First-principles data

- cubic calcium difluoride, biaxial ε∥ = -1.2%, (001) plane: PET-OMat-S+D3(BJ) (machine-learned potential) strain energy 2.240 meV per atom, direction-averaged in-plane stress σip (positive for tension) -2.219 GPa
- Ba3O2Se (space group I4/mmm, tetragonal): DFT-PBEsol enthalpy of formation -2.2 eV atom⁻¹